compound & space group & case & functional & computed band-gap energy [eV] & measured \\
\hline
GaNiTa(10$\bar{1}$0) surface & P$\bar{6}$2m & 16.3 Å thick & HSE06 & 0.00 & - \\
Cr3C & Pnma & (010) surface, 9.9 Å film & HSE12s & 0.00 & - \\
Ti4AuAsN2 & P-6m2 & (11-20) surface, 4.6 Å film & HSE06 & 0.00 & - \\
Al$_2$FeMn(100) surface & I$\bar{4}$m2 & 7.2 Å thick & HSE06 & 0.00 & - \\
CoPd & Pmma & - & LDA & 0.00 & Pd0.5Co0.5 (alloy): band gap 0 eV (metallic, no gap) \\
BiSnIn(110) surface & F$\bar{4}$3m & 5.2 Å thick & r2SCAN & 0.00 & - \\
Zn$_2$Au$_2$MgBa(10$\bar{1}$0) surface & P$\bar{3}$m1 & 3.9 Å thick & HISS & 0.00 & - \\
BiAu & - & (001)-oriented film, approx. thickness 12 Å, Cu instead of the outermost Au & r2SCAN & 0.00 & - \\
Ta$_2$TiTe$_4$ & C2/m & - & HSE06 & 0.00 & - \\
TiS2I2 & P-1 & sheet, 2 layers & HSE06+D3 & 1.75 & - \\
MgBe2S3 & Cc & (010) surface, 16.4 Å film & WC & 3.32 & - \\
BeRb$_4$P$_2$(11$\bar{2}$0) surface & R$\bar{3}$m & 5.7 Å thick & HSE06 & 0.89 & - \\